[r2SCAN on r2SCAN+rVV10 geometries] a free-standing (001) film of 6 cation layers cut from tetragonal (P42/nmc) ZrO2, indexed on a 3.6 × 3.6 × 5.2 Å cell, with 1 HF taken up on each face per 26 Å² cell (remark: not checked against measurements; the film left that phase as it relaxed, and what it became depends on the search; the bare film is only metastable): E_ads per HF on the clean slab (negative if exothermic) = -2.326 eV
[r2SCAN+rVV10] free-standing (011) slab of polar orthorhombic (Pca21) HfO₂ with 4 cation layers, polar axis [001], adsorbed species: OH⁻ (positive face) and H⁺ (negative face), 1 each per 37 Å² (remark: not checked against measurements; the bare film is only metastable): formation energy per pair of surface charges from the clean film and H₂O (negative when energetically favoured) = -3.549 eV
[HSE06 on r2SCAN+rVV10 geometries] free-standing (011) slab of polar orthorhombic (Pca21) Hf₀.₅Zr₀.₅O₂ with 8 cation layers, polar direction c, Hf/Zr/Hf/Zr plane sequence, each surface loses 1 O and gains as many NH per 37 Å² cell (remark: not checked against measurements; includes the effect of the field from its faces' net charge; the bare film is only metastable; it may have no barrier to the lower form; only metastable): total-energy change per substitution of NH for O on the bare film, with uptake of NH₃ and release of H₂O (negative when energetically favoured) = 1.019 eV